Relaxed structures from a DFT study of Bi on Ge's site at the perfect screw dislocation in Ge (Fd-3m)

They can include metastable forms and reference structures, such as a clean host or a free molecule. Learned potentials proposed many of the starting structures, and made any amorphous part.

The defect in the dipole's cell (BiGe575, net moment 1 μB), relaxed in r2SCAN:
576
Lattice="21.2816 -19.7002 2.0054 20.7081 19.7002 -2.014 0 0 16.0607" pbc="T T T"
Ge 30.167 10.261 -0.991
Ge 27.834 9.483 -0.763
Ge 13.866 6.901 -0.66
Ge 13.871 9.358 -0.728
Ge 25.518 6.195 -0.552
Ge 16.189 10.197 -0.587
Ge 23.173 10.286 -0.562
Ge 16.19 12.656 -0.558
Ge 25.486 13.592 -0.603
Ge 18.552 6.134 -0.488
Ge 20.866 6.981 -0.475
Ge 20.856 9.441 -0.522
Ge 23.166 12.747 -0.514
Ge 18.502 13.502 -0.477
Ge 18.584 3.678 -0.341
Ge 18.48 15.961 -0.344
Ge 20.784 16.82 -0.318
Ge 20.722 19.275 -0.063
Ge 14.189 -0.475 0.049
Ge 16.447 0.378 -0.033
Ge 40.82 0.401 -0.008
Ge 5.838 0.474 0.085
Ge 30.088 0.554 0.299
Ge 25.752 -3.664 0.407
Ge 14.115 -2.938 0.373
Ge 5.716 2.921 0.372
Ge 36.258 3.699 0.353
Ge 28.071 -2.819 0.548
Ge 8.049 3.669 0.627
Ge 11.835 -3.875 0.669
Bi 33.767 2.662 0.718
Ge 8.046 6.148 0.731
Ge 11.824 -6.294 0.751
Ge 30.458 -6.978 0.867
Ge 31.338 6.986 0.907
Ge 10.359 9.417 1.008
Ge 31.352 9.445 0.967
Ge 9.469 -6.98 1.092
Ge 10.36 6.95 1.09
Ge 32.774 -6.178 1.22
Ge 28.986 6.283 1.236
Ge 12.696 10.188 1.233
Ge 32.774 -3.7 1.317
Ge 28.964 3.862 1.32
Ge 26.673 10.292 1.295
Ge 7.063 -2.772 1.44
Ge 12.752 2.797 1.404
Ge 15.05 6.104 1.397
Ge 17.363 9.395 1.438
Ge 24.347 9.472 1.428
Ge 26.673 12.761 1.352
Ge 15.017 13.464 1.44
Ge 22.039 6.166 1.541
Ge 17.371 6.937 1.492
Ge 24.353 7.012 1.465
Ge 19.679 10.24 1.485
Ge 19.67 12.699 1.526
Ge 21.983 13.544 1.518
Ge 4.749 -3.64 1.563
Ge 35.121 -2.99 1.566
Ge 26.69 2.919 1.6
Ge 15.07 3.643 1.55
Ge 10.754 -0.567 1.673
Ge 19.757 2.854 1.703
Ge 22.06 3.706 1.683
Ge 21.951 16.002 1.659
Ge 34.999 -0.55 1.846
Ge 26.635 0.456 1.913
Ge 17.54 -0.455 2.036
Ge 24.377 -0.399 1.994
Ge 2.295 0.438 1.984
Ge 12.971 0.369 1.964
Ge 19.841 0.401 1.982
Ge 37.303 0.37 1.959
Ge 6.974 -0.339 2.115
Ge 20.053 -16.844 2.266
Ge 22.355 -15.985 2.291
Ge 22.238 -3.696 2.302
Ge 17.595 -2.911 2.277
Ge 24.543 -2.844 2.345
Ge 22.324 -13.526 2.431
Ge 19.96 -6.992 2.438
Ge 22.273 -6.152 2.448
Ge 15.287 -3.755 2.382
Ge 37.295 2.824 2.354
Ge 4.548 3.741 2.386
Ge 17.681 -12.738 2.477
Ge 24.638 -12.685 2.509
Ge 17.662 -10.282 2.531
Ge 24.635 -10.224 2.543
Ge 19.977 -9.448 2.483
Ge 15.301 -6.211 2.524
Ge 15.359 -13.557 2.57
Ge 26.955 -6.922 2.618
Ge 10.624 -2.892 2.614
Ge 12.982 -9.493 2.741
Ge 26.951 -9.38 2.684
Ge 12.987 -7.043 2.745
Ge 29.309 -3.651 2.685
Ge 29.293 -6.126 2.81
Ge 9.202 3.006 2.761
Ge 32.362 3.818 2.939
Ge 32.509 6.237 2.893
Ge 9.103 0.597 3.046
Ge 30.095 0.614 2.952
Ge 30.168 10.279 3.035
Ge 33.981 -7.059 3.228
Ge 8.296 -6.124 3.17
Ge 11.549 6.112 3.169
Ge 8.314 -3.651 3.286
Ge 31.62 -2.887 3.343
Ge 30.08 3.026 3.307
Ge 11.553 3.641 3.314
Ge 27.833 7.028 3.305
Ge 13.864 9.394 3.294
Ge 27.839 9.488 3.286
Ge 13.872 6.929 3.362
Ge 16.192 10.204 3.43
Ge 25.483 13.578 3.399
Ge 18.546 6.124 3.523
Ge 25.515 6.201 3.473
Ge 20.861 6.973 3.536
Ge 20.854 9.432 3.49
Ge 23.17 10.276 3.451
Ge 16.185 12.66 3.459
Ge 23.166 12.736 3.496
Ge 18.497 13.513 3.539
Ge 36.292 -3.781 3.579
Ge 3.546 -2.838 3.631
Ge 16.262 2.815 3.617
Ge 25.528 3.743 3.605
Ge 38.592 -2.916 3.683
Ge 23.227 2.891 3.714
Ge 18.574 3.666 3.67
Ge 18.474 15.974 3.674
Ge 20.78 16.824 3.702
Ge 38.536 -0.455 3.918
Ge 27.965 -0.338 3.87
Ge 3.381 -0.394 3.981
Ge 21.004 -0.423 4.021
Ge 16.309 0.37 3.988
Ge 23.287 0.437 3.991
Ge 33.957 0.385 3.958
Ge 40.839 0.401 3.979
Ge 20.696 19.277 3.979
Ge 13.99 -0.49 4.099
Ge 5.639 0.459 4.066
Ge 23.528 -16.808 4.272
Ge 18.894 -16.028 4.321
Ge 18.764 -3.73 4.302
Ge 21.07 -2.877 4.277
Ge 31.752 -0.565 4.298
Ge 18.791 -6.186 4.44
Ge 25.743 -3.64 4.419
Ge 14.113 -2.938 4.387
Ge 5.716 2.922 4.389
Ge 36.058 3.652 4.41
Ge 18.84 -13.566 4.463
Ge 25.809 -13.502 4.52
Ge 21.155 -12.718 4.451
Ge 21.145 -10.257 4.493
Ge 23.463 -9.415 4.535
Ge 16.477 -7.023 4.52
Ge 23.454 -6.953 4.482
Ge 28.06 -2.775 4.536
Ge 14.167 -12.774 4.645
Ge 16.483 -9.481 4.555
Ge 25.774 -6.108 4.578
Ge 11.779 -3.686 4.645
Ge 33.737 2.804 4.631
Ge 28.13 -12.687 4.693
Ge 14.166 -10.319 4.699
Ge 28.13 -10.23 4.707
Ge 7.994 3.859 4.683
Ge 11.779 -6.164 4.753
Ge 8.002 6.278 4.761
Ge 30.466 -6.985 4.887
Ge 30.458 -9.447 4.962
Ge 31.323 7.025 4.957
Ge 10.364 9.427 5.023
Ge 31.338 9.474 5.005
Ge 9.463 -6.958 5.119
Ge 10.356 6.966 5.098
Ge 32.821 -6.295 5.218
Ge 32.831 -3.873 5.289
Ge 29.019 6.173 5.274
Ge 12.693 10.209 5.276
Ge 26.653 10.32 5.312
Ge 7.075 -2.815 5.422
Ge 28.967 3.694 5.419
Ge 15.05 6.086 5.409
Ge 17.367 9.386 5.449
Ge 24.34 9.472 5.446
Ge 26.656 12.775 5.373
Ge 12.764 2.758 5.45
Ge 17.371 6.927 5.506
Ge 24.342 7.013 5.484
Ge 19.682 10.238 5.497
Ge 19.676 12.699 5.534
Ge 15.016 13.481 5.454
Ge 21.992 13.547 5.528
Ge 4.757 -3.662 5.563
Ge 35.111 -2.936 5.572
Ge 26.659 2.923 5.642
Ge 15.079 3.62 5.569
Ge 22.029 6.17 5.556
Ge 9.073 0.55 5.687
Ge 19.749 2.856 5.715
Ge 22.053 3.712 5.696
Ge 21.966 16.007 5.668
Ge 35.183 -0.467 5.878
Ge 26.824 0.474 5.901
Ge 17.535 -0.457 6.001
Ge 6.858 -0.388 5.979
Ge 24.508 -0.392 6.006
Ge 19.818 0.401 5.97
Ge 37.443 0.377 5.988
Ge 12.854 0.324 6.128
Ge 2.289 0.435 6.051
Ge 20.068 -16.846 6.287
Ge 22.368 -15.993 6.307
Ge 22.246 -3.69 6.321
Ge 17.587 -2.91 6.283
Ge 37.275 2.822 6.341
Ge 22.331 -13.533 6.446
Ge 15.283 -3.757 6.402
Ge 24.557 -2.838 6.372
Ge 4.548 3.74 6.4
Ge 17.662 -12.752 6.496
Ge 24.645 -12.69 6.525
Ge 17.652 -10.292 6.547
Ge 19.97 -9.452 6.501
Ge 19.96 -6.993 6.458
Ge 15.301 -6.213 6.532
Ge 22.276 -6.149 6.466
Ge 15.342 -13.589 6.608
Ge 24.635 -10.232 6.558
Ge 26.95 -6.951 6.625
Ge 9.204 2.873 6.627
Ge 12.975 -9.486 6.73
Ge 26.96 -9.417 6.691
Ge 12.979 -7.028 6.71
Ge 29.27 -3.66 6.671
Ge 32.488 3.653 6.746
Ge 29.273 -6.132 6.817
Ge 10.627 -3.021 6.779
Ge 31.721 -0.608 6.939
Ge 32.516 6.128 6.862
Ge 10.725 -0.612 7.062
Ge 30.156 10.285 7.062
Ge 8.275 -6.12 7.198
Ge 31.623 -3.022 7.214
Ge 11.529 6.106 7.175
Ge 33.976 -7.034 7.29
Ge 8.276 -3.653 7.336
Ge 11.513 3.633 7.296
Ge 27.819 7.043 7.279
Ge 13.872 9.357 7.299
Ge 27.827 9.494 7.276
Ge 30.18 2.886 7.406
Ge 13.867 6.9 7.368
Ge 16.191 10.193 7.436
Ge 25.486 13.592 7.429
Ge 18.553 6.133 7.542
Ge 25.51 6.199 7.485
Ge 20.856 9.441 7.509
Ge 23.172 10.286 7.469
Ge 16.193 12.651 7.458
Ge 23.166 12.747 7.516
Ge 18.504 13.503 7.55
Ge 36.28 -3.76 7.576
Ge 3.57 -2.842 7.635
Ge 16.279 2.824 7.644
Ge 25.505 3.742 7.641
Ge 20.866 6.981 7.557
Ge 38.584 -2.913 7.707
Ge 23.207 2.891 7.73
Ge 18.584 3.677 7.69
Ge 18.483 15.962 7.679
Ge 20.788 16.818 7.708
Ge 33.856 0.331 7.842
Ge 38.532 -0.459 7.985
Ge 3.524 -0.394 8.001
Ge 20.978 -0.424 8.011
Ge 27.847 -0.387 8.032
Ge 16.448 0.379 7.998
Ge 23.277 0.434 7.96
Ge 40.815 0.403 8.022
Ge 20.726 19.273 7.96
Ge 14.19 -0.474 8.08
Ge 5.841 0.472 8.114
Ge 23.525 -16.807 8.301
Ge 18.874 -16.021 8.319
Ge 18.755 -3.727 8.313
Ge 21.06 -2.877 8.289
Ge 30.064 0.553 8.319
Ge 25.749 -3.665 8.438
Ge 14.115 -2.936 8.404
Ge 5.722 2.919 8.401
Ge 36.069 3.623 8.416
Ge 18.843 -13.564 8.473
Ge 25.812 -13.502 8.544
Ge 21.156 -12.72 8.461
Ge 21.144 -10.262 8.506
Ge 23.461 -9.42 8.549
Ge 16.465 -7.028 8.536
Ge 23.451 -6.962 8.498
Ge 18.781 -6.186 8.454
Ge 16.473 -9.488 8.571
Ge 25.771 -6.127 8.591
Ge 28.066 -2.818 8.581
Ge 33.753 2.756 8.573
Ge 14.143 -12.769 8.655
Ge 14.144 -10.301 8.713
Ge 11.836 -3.872 8.701
Ge 8.053 3.669 8.657
Ge 28.124 -12.666 8.76
Ge 28.126 -10.213 8.753
Ge 11.824 -6.29 8.784
Ge 8.047 6.148 8.76
Ge 30.461 -6.974 8.896
Ge 31.345 6.979 8.941
Ge 30.463 -9.441 8.978
Ge 10.359 9.415 9.036
Ge 31.353 9.441 9.002
Ge 9.465 -6.962 9.136
Ge 10.361 6.949 9.119
Ge 32.777 -6.175 9.247
Ge 32.778 -3.697 9.343
Ge 28.991 6.283 9.266
Ge 12.696 10.185 9.26
Ge 26.668 10.298 9.332
Ge 12.752 2.798 9.434
Ge 28.979 3.862 9.356
Ge 15.05 6.105 9.427
Ge 26.67 12.765 9.387
Ge 7.064 -2.772 9.472
Ge 17.37 6.938 9.521
Ge 24.349 7.016 9.501
Ge 17.362 9.395 9.465
Ge 24.343 9.475 9.463
Ge 19.678 10.241 9.514
Ge 15.021 13.452 9.451
Ge 21.982 13.545 9.547
Ge 4.751 -3.64 9.594
Ge 35.113 -2.951 9.59
Ge 26.7 2.921 9.636
Ge 15.07 3.644 9.58
Ge 22.036 6.167 9.575
Ge 19.669 12.699 9.554
Ge 10.754 -0.566 9.704
Ge 19.75 2.854 9.738
Ge 22.051 3.707 9.72
Ge 21.952 16.002 9.688
Ge 34.991 -0.502 9.867
Ge 26.63 0.456 9.949
Ge 24.372 -0.4 10.028
Ge 2.298 0.437 10.01
Ge 12.971 0.371 9.994
Ge 19.84 0.401 10.015
Ge 37.306 0.37 9.998
Ge 17.54 -0.455 10.067
Ge 6.974 -0.339 10.146
Ge 20.043 -16.842 10.294
Ge 22.349 -15.985 10.32
Ge 22.234 -3.701 10.332
Ge 17.594 -2.912 10.308
Ge 15.287 -3.755 10.413
Ge 24.539 -2.846 10.375
Ge 37.263 2.819 10.365
Ge 4.551 3.74 10.412
Ge 22.323 -13.527 10.461
Ge 17.656 -12.766 10.506
Ge 24.637 -12.686 10.539
Ge 19.965 -9.461 10.513
Ge 19.954 -7.002 10.469
Ge 22.268 -6.158 10.478
Ge 15.335 -13.608 10.603
Ge 17.647 -10.304 10.559
Ge 24.634 -10.226 10.573
Ge 26.953 -6.926 10.648
Ge 15.3 -6.212 10.555
Ge 10.624 -2.89 10.646
Ge 26.95 -9.383 10.713
Ge 29.305 -3.659 10.714
Ge 32.547 3.636 10.717
Ge 12.981 -9.494 10.773
Ge 12.987 -7.044 10.776
Ge 29.291 -6.132 10.839
Ge 9.202 3.007 10.792
Ge 32.542 6.108 10.864
Ge 30.093 0.594 10.959
Ge 9.103 0.598 11.077
Ge 30.17 10.273 11.065
Ge 8.292 -6.113 11.209
Ge 11.548 6.112 11.199
Ge 33.981 -7.063 11.252
Ge 8.312 -3.643 11.323
Ge 30.194 3.002 11.273
Ge 11.553 3.642 11.345
Ge 27.84 7.024 11.336
Ge 13.863 9.394 11.324
Ge 27.84 9.484 11.316
Ge 31.619 -2.908 11.369
Ge 13.872 6.929 11.392
Ge 25.479 13.581 11.432
Ge 25.519 6.201 11.504
Ge 20.85 9.434 11.521
Ge 16.191 10.203 11.457
Ge 23.167 10.279 11.483
Ge 16.185 12.659 11.481
Ge 23.162 12.739 11.529
Ge 36.301 -3.799 11.574
Ge 16.258 2.816 11.649
Ge 25.53 3.743 11.634
Ge 18.543 6.127 11.555
Ge 20.858 6.975 11.568
Ge 18.497 13.51 11.569
Ge 38.596 -2.922 11.708
Ge 3.546 -2.838 11.661
Ge 23.228 2.891 11.745
Ge 18.568 3.668 11.703
Ge 18.475 15.97 11.702
Ge 20.779 16.823 11.731
Ge 38.552 -0.461 11.941
Ge 27.967 -0.346 11.898
Ge 3.381 -0.394 12.01
Ge 33.973 0.346 12.002
Ge 16.308 0.37 12.019
Ge 23.287 0.437 12.025
Ge 40.851 0.396 12.004
Ge 20.7 19.276 12.008
Ge 13.989 -0.49 12.129
Ge 21.004 -0.424 12.054
Ge 5.638 0.46 12.096
Ge 23.532 -16.809 12.295
Ge 18.869 -16.03 12.338
Ge 18.763 -3.732 12.332
Ge 21.069 -2.879 12.308
Ge 31.753 -0.588 12.303
Ge 25.74 -3.646 12.448
Ge 14.112 -2.938 12.418
Ge 5.715 2.922 12.418
Ge 36.076 3.644 12.438
Ge 18.835 -13.569 12.489
Ge 25.809 -13.504 12.549
Ge 21.151 -12.722 12.479
Ge 21.141 -10.261 12.523
Ge 16.475 -7.03 12.55
Ge 23.451 -6.957 12.511
Ge 18.789 -6.19 12.47
Ge 16.479 -9.489 12.584
Ge 23.46 -9.419 12.565
Ge 25.771 -6.113 12.608
Ge 28.056 -2.785 12.564
Ge 33.769 2.769 12.606
Ge 14.161 -12.787 12.661
Ge 28.13 -12.69 12.723
Ge 14.163 -10.331 12.728
Ge 28.128 -10.234 12.737
Ge 11.779 -3.686 12.675
Ge 7.993 3.859 12.713
Ge 11.779 -6.165 12.783
Ge 8.001 6.278 12.792
Ge 30.463 -6.994 12.916
Ge 31.356 6.958 12.942
Ge 30.457 -9.453 12.991
Ge 31.352 9.425 13.008
Ge 10.355 6.965 13.129
Ge 10.363 9.425 13.054
Ge 9.463 -6.961 13.15
Ge 32.82 -6.311 13.246
Ge 32.83 -3.893 13.315
Ge 29.04 6.152 13.292
Ge 12.692 10.205 13.308
Ge 26.655 10.317 13.341
Ge 29.026 3.671 13.399
Ge 15.048 6.088 13.44
Ge 26.655 12.773 13.403
Ge 7.071 -2.809 13.454
Ge 12.762 2.758 13.482
Ge 17.368 6.932 13.538
Ge 24.343 7.013 13.513
Ge 17.362 9.393 13.482
Ge 24.34 9.472 13.476
Ge 19.68 10.239 13.529
Ge 15.02 13.463 13.486
Ge 4.754 -3.659 13.596
Ge 35.133 -3.011 13.577
Ge 26.696 2.919 13.647
Ge 15.077 3.621 13.601
Ge 22.03 6.17 13.586
Ge 19.673 12.7 13.567
Ge 21.988 13.549 13.56
Ge 9.071 0.55 13.718
Ge 19.748 2.856 13.745
Ge 22.052 3.712 13.724
Ge 21.961 16.009 13.7
Ge 35.24 -0.571 13.848
Ge 26.835 0.471 13.929
Ge 17.534 -0.458 14.031
Ge 6.855 -0.384 14.012
Ge 24.515 -0.392 14.037
Ge 19.817 0.401 14.001
Ge 37.465 0.359 14.014
Ge 2.291 0.435 14.081
Ge 12.853 0.324 14.158
Ge 20.073 -16.849 14.292
Ge 22.37 -15.994 14.324
Ge 17.586 -2.912 14.313
Ge 37.333 2.815 14.335
Ge 15.282 -3.76 14.431
Ge 22.247 -3.69 14.351
Ge 24.559 -2.838 14.401
Ge 4.545 3.74 14.428
Ge 22.33 -13.535 14.473
Ge 17.662 -12.755 14.524
Ge 19.97 -9.453 14.531
Ge 19.96 -6.994 14.488
Ge 22.277 -6.15 14.496
Ge 15.343 -13.594 14.627
Ge 24.643 -12.694 14.553
Ge 17.652 -10.294 14.577
Ge 24.631 -10.237 14.587
Ge 15.3 -6.217 14.561
Ge 26.955 -9.425 14.721
Ge 12.977 -7.034 14.739
Ge 26.943 -6.962 14.655
Ge 29.255 -3.686 14.696
Ge 9.202 2.873 14.659
Ge 32.464 3.655 14.681
Ge 12.976 -9.493 14.754
Ge 29.264 -6.152 14.848
Ge 10.625 -3.021 14.808
Ge 31.685 -0.662 14.933
Ge 32.528 6.123 14.892
Ge 10.724 -0.612 15.093
Ge 8.275 -6.12 15.226
Ge 31.605 -3.064 15.239
Ge 11.528 6.106 15.207
Ge 33.975 -7.039 15.323
Ge 11.511 3.634 15.328
Ge 27.83 7.031 15.296
Ge 8.273 -3.652 15.365
Ge 30.181 2.883 15.432
Ge 36.289 -3.786 15.607
Ge 38.587 -2.922 15.738
Ge 3.566 -2.84 15.667
Ge 16.279 2.824 15.674
Ge 23.219 2.891 15.75
Ge 25.523 3.737 15.65
Ge 33.89 0.063 15.779
Ge 38.541 -0.467 16.019
Ge 3.521 -0.392 16.034
Ge 20.981 -0.423 16.04
Ge 23.281 0.434 15.987
Ge 27.865 -0.386 16.062
Ge 23.521 -16.807 16.326
Ge 18.915 -16.02 16.335
Ge 18.756 -3.725 16.343
Ge 21.063 -2.876 16.319
Ge 18.848 -13.561 16.5
Ge 21.16 -12.718 16.49
Ge 21.147 -10.259 16.536
Ge 23.453 -6.96 16.528
Ge 18.783 -6.185 16.484
Ge 25.81 -13.503 16.574
Ge 16.476 -9.486 16.601
Ge 23.463 -9.419 16.578
Ge 16.467 -7.027 16.566
Ge 25.772 -6.126 16.62
Ge 14.151 -12.767 16.675
Ge 14.147 -10.299 16.741
Ge 28.123 -12.668 16.791
Ge 28.124 -10.215 16.784
Ge 30.461 -9.444 17.01
